HfGe3O8 [Pmmm] / PBE / heat of formation -2.03 eV atom⁻¹
Co2PtIrSi4 [Pm] / LDA / heat of formation -0.70 eV atom⁻¹
bismuth ferrite [R3m] / r2SCAN / heat of formation -1.48 eV atom⁻¹
ordered WS0.25Se1.75 [P3m1] / PBE+D3(BJ) / heat of formation -0.61 eV atom⁻¹
TiWMoAl [F-43m] / r2SCAN (remark: doubtful: it includes the strain energy of another functional's geometry) / heat of formation -0.16 eV atom⁻¹
ordered Ba0.5Ca0.5TiO3 [Fm-3m] / PBE / heat of formation -3.07 eV atom⁻¹
ordered ZnSe0.5Te0.5 [P-4m2] / PW91 / heat of formation -0.58 eV atom⁻¹
In3B5C [Amm2] / revPBE (remark: doubtful: it includes the strain energy of another functional's geometry) / heat of formation 0.43 eV atom⁻¹
theta-dinickel silicide [P63/mmc] / revTPSS (remark: doubtful: it includes the strain energy of another functional's geometry) / heat of formation -0.59 eV atom⁻¹; vs experiment: Ni2Si (δ, orthorhombic, Pnma): formation enthalpy = -33.6 kcal/mol, or -0.486 eV/atom
CsMnBO3 [P213] / PBE+U / heat of formation -2.41 eV atom⁻¹
Cd6SSe4Te [P3m1] / LDA (remark: doubtful: it includes the strain energy of another functional's geometry) / heat of formation -0.48 eV atom⁻¹
HfNb [Pm-3m] / PW91 (remark: doubtful: it includes the strain energy of another functional's geometry) / heat of formation 0.12 eV atom⁻¹
YInAlN3 [P-3m1], ordering with P-3m1 symmetry, 33% of pairs unlike / PBE / heat of formation -0.67 eV atom⁻¹
Ti2MoCu3 [P3m1] / PBE (remark: doubtful: it includes the strain energy of another functional's geometry) / heat of formation 0.20 eV atom⁻¹
In2Al4N3Sb3 [P3m1] / r²SCAN+rVV10 / heat of formation -0.33 eV atom⁻¹
VWSSe3 [P3m1] / rev-vdW-DF2 / heat of formation -0.72 eV atom⁻¹